Simulation summary

With DFT-PBEsol, we obtain for a sheet of NbMoSe4 a density of states within about 0.2 eV of the Fermi level of 0.639 states/eV per atom.
With DFT-PBEsol, we obtain for Ag2Cu3NiSn2 (Amm2, orthorhombic) (+2% biaxial strain in the (001) plane) a density of states within about 0.2 eV of the Fermi level of 0.409 states/eV per atom and a mean in-plane stress, positive in tension of 2.613 GPa.
With DFT (LDA), we obtain for SnTe2 (Fd-3m) a density of states within about 0.4 eV of the Fermi level of 0.668 states/eV per atom.
Calculations on HfTa2Nb2C5 (R-3m, rhombohedral) with DFT-PBE yield a volume of 11.5 Å³/atom.